formula & symmetry & method & remark & top optical phonon [cm-1] \\
\hline
CsGeSbBr6 & P312 & PBEsol & without LO-TO splitting & 192 \\